Computed values

According to PBEsol, CuPd3Fe(100) surface (Cmcm) (film 3.9 angstroms in thickness) has a computed band gap of 0.00 eV.
According to HISS, CuScGe(10-10) surface (P-62m) (film 16.7 angstroms in thickness) has a computed band gap of 0.00 eV.
At the PBEsol+SOC level, beta-U2N3(0001) surface (film 5.7 angstroms in thickness) (remark: doubtful: so small a gap may close between the k-points) shows a computed band gap of 0.02 eV.
At the HISS level, the (010) surface of Sn6SSe5 (C2/m) (18.9 Å film) shows a computed band gap of 0.00 eV.
At the HSE06 level, Cu5Ni(010) surface (Amm2) (film 7.5 angstroms in thickness) shows a computed band gap of 0.00 eV.
According to B1WC, SrPb2O2BrCl (P-1) has a computed band gap of 3.40 eV.
According to HSE06+D3(BJ), a 2D sheet of V2ZrHf2Se10 (C2/m) (1-layer) has a computed band gap of 0.00 eV.
At the HSE06 level, Al3In2PdY3(10-10) surface (P-62m) (film 6.2 angstroms in thickness) shows a computed band gap of 0.00 eV.